First-principles data

## Ga3O4 in Fd-3m
MACE-MPA-0 (machine-learned potential) results
V/N: 11.3 Å3/atom

## B2 Co7 Y3 in P6₃/mmc
PBE results
maximum site-projected spin moment: 1.280 μB

## Sc2 Te3, nanosheet, +1% uniaxial strain along the shortest lattice vector
HSE06 results
CBM depth below vacuum: 4.44 eV

## Pb1 Si5 Sn2 in Pm, (001) in-plane biaxial strain of +3.6%
LDA results
electronic DOS in a window of about ±0.2 eV centered on the Fermi energy: 0.063 states/eV per atom

## Lu1 O3 Sc1 in P3m1
LDA results
theoretical band gap: 3.48 eV

## rock-salt AgCl in Fm-3m, uniaxial [001] strain of +1.5%
LDA results
total energy per atom referenced to zero strain: 0.804 meV per atom
stress along the uniaxial loading direction (positive for tension): 0.871 GPa

## Ge2 Si1 in Imm2
LDA results
theoretical minimum direct band gap: 1.044 eV

## Mg1 O2 Pb1 in P4mm
SevenNet-0+D3(BJ) (machine-learned potential) results
ΔE_f: -1.70 eV/atom

## ScSbSe2Te in R3m
PET-OMat-S+D3(BJ) (machine-learned potential) results
remark: without LO-TO splitting
top zone-centre optical mode: 256 cm⁻¹

## PdPtCo2O4 in C2/m
PET-OMAD-S (machine-learned potential) results
G_H: 94.63 GPa
modulus of elasticity (Hill average): 250.9 GPa

## ordered Si₀.₅Ge₀.₂₅Sn₀.₂₅ in P-4m2, -3% axial strain along [001] at fixed cross-section
LDA results
min. optical phonon freq. at Γ (imag. as negative): 63.74 cm⁻¹

## ordered Cd₀.₈Zn₀.₂Te in Imm2, (001) in-plane biaxial strain of -2%
r²SCAN results
V/N: 33.3 Å3/atom

## ordered In₀.₅Ga₀.₅S, nanosheet
PBE results
remark: doubtful
CBM depth below vacuum: 4.13 eV

## As1 Ba1 Ni1 in P2₁3
PBE results
V/N: 23.6 Å3/atom

## cinnabar-type HgTe
PBE+D3 results
remark: doubtful: it includes the strain energy of another functional's geometry
E − E(P3121): -0.72 meV per atom

## KNaSe in P4/nmm
LDA (VWN) results
orientationally averaged effective hole mass (harmonic average): 2.366 m_0

## Hf2 O8 Ti1 Zr1 in P2, (001) in-plane biaxial strain of -1%
PET-MAD-S 1.6 (machine-learned potential) results
total energy per atom referenced to zero strain: 2.272 meV per atom
mean biaxial stress (tension positive): -2.662 GPa

## Bi6 Se2 Te7 in C2/m
rev-vdW-DF2 results
ΔE_f: -0.25 eV/atom

## Cu1 Ga1 O8 W2 in P2, (001) in-plane biaxial strain of -4.5%
PBE results
longest O bond length in the first coordination shell: 2.115 Å
strain along the (001) plane normal: 3.900 %

## ordered Mo₀.₅W₀.₅Te₂ in C2/m
LDA results
orientationally averaged effective hole mass (harmonic average): 1.334 m_0

## S5 Se3 Sn3 Ti1 in P3m1
optB88-vdW results
remark: doubtful: it includes the strain energy of another functional's geometry
ΔE_f: -0.69 eV/atom

## cubic SrTiO₃ in Pm-3m, +2.4% axial strain along [110] at fixed cross-section
r²SCAN results
orientationally averaged effective hole mass (harmonic average): 1.227 m_0

## Cd2ZnTe3 in I-4m2, -3% uniaxial strain along [001]
PBEsol results
theoretical band gap: 0.78 eV

## eta2-AlCu in C2/m
PW91 results
electronic DOS in a window of about ±0.2 eV centered on the Fermi energy: 0.198 states/eV per atom

## Cd4SbB3O10 in Cm, -1% biaxial strain in the (010) plane
LDA results
orientationally averaged effective hole mass (harmonic average): 2.406 m_0

## Zn3Ga in Immm, -1% biaxial strain in the (001) plane
LDA results
electronic DOS in a window of about ±0.2 eV centered on the Fermi energy: 0.276 states/eV per atom
average v_F: 13.21 10⁵ m/s

## Cd1 H2 Pb1 Sn1 in P3m1
PBEsol results
ρ: 7.845 g/cm³
mean NN distance: 2.010 Å
unit-cell parameter a: 4.781 Å
c-axis length: 4.709 Å
avg. NN distance at the Pb site (6 neighbors): 2.792 Å

## Hf3 Ta1 in Pmm2
PBE results
electronic DOS in a window of about ±0.2 eV centered on the Fermi energy: 1.081 states/eV per atom
average v_F: 3.164 10⁵ m/s

## ordered Zr₀.₈Ti₀.₂N in R-3m, (0001) in-plane biaxial strain of +1%
SCAN results
theoretical band gap: 0.00 eV

## Au3 Ga1 Mg3 Sb1 in R3m
MACE-MPA-0 (machine-learned potential) results
ΔE_f: -0.30 eV/atom

## ScSbTe3, sheet
PBEsol results
remark: doubtful
theoretical minimum direct band gap: 0.889 eV

## Hf1 N3 Nb1 Ti1 in P3m1
PET-OMat-S (machine-learned potential) results
min. optical phonon freq. at Γ (imag. as negative): 112.5 cm⁻¹